First-principles data

[PBEsol] In4AsSb3 (space group P-4m2): bulk modulus K = 45 GPa
[PBEsol] triclinic NaLa2TaS2O4 (space group #1): bulk modulus K = 65 GPa
[PBEsol] Sc9Ni2Pd (space group Immm): bulk modulus K = 72 GPa
[PBEsol] hexagonal Ni3ZnSi2 (space group #191): bulk modulus K = 172 GPa
[WC] SrZnCdF6 (space group P312): bulk modulus K = 69 GPa
[SevenNet-0 (machine-learned potential)] Fe7Mn (space group Im-3m): bulk modulus K = 108 GPa
[rVV10] monoclinic InBr2I (space group #12): bulk modulus K = 15 GPa
[PET-OMAD-S+D3(BJ) (machine-learned potential)] MgZn3S2Te2 (space group R3m): bulk modulus K = 58 GPa
[MACE-MPA-0 (machine-learned potential)] trigonal Rb3ClI2 (space group #164): bulk modulus K = 11 GPa
[GFN1-xTB (tight binding)] rhombohedral Pb4HgSe3Te2 (space group #160): bulk modulus K = 89 GPa
[PET-MAD-S 1.6 (machine-learned potential)] trigonal Cd4SSeTe2 (space group #156): bulk modulus K = 44 GPa
[PBEsol] orthorhombic HfV2Si6 (space group #21): bulk modulus K = 169 GPa
[rVV10] monoclinic MoPbO2 (space group #12): bulk modulus K = 91 GPa
[SOGGA] WPt2Ni (space group Pmmm): bulk modulus K = 309 GPa
[PBEsol] CdO (space group Fm-3m): bulk modulus K = 146 GPa; vs measured: bulk modulus = 140 GPa
[SevenNet-0+D3(BJ) (machine-learned potential)] orthorhombic Y4S3O4 (space group #38): bulk modulus K = 102 GPa
[PBEsol] rhombohedral MgHfN2 (space group #166): bulk modulus K = 197 GPa
[HSE06] triclinic MgCdZnSe2S (space group #1): bulk modulus K = 57 GPa
[PET-MAD-S 1.6 (machine-learned potential)] rhombohedral HfTi2C2 (space group #166): bulk modulus K = 163 GPa
[vdW-DF2] rhombohedral CaSn2N2 (space group #166): bulk modulus K = 32 GPa
[PBEsol] LaPdGaZn (space group R3m): bulk modulus K = 84 GPa
[PET-OMAD-S (machine-learned potential)] trigonal CaCd2As2 (space group #164): bulk modulus K = 54 GPa
[r2SCAN] TiNb2MoN4 (space group P3m1): bulk modulus K = 322 GPa
[GFN1-xTB (tight binding)] trigonal Si3Ge2Sn (space group #156): bulk modulus K = 72 GPa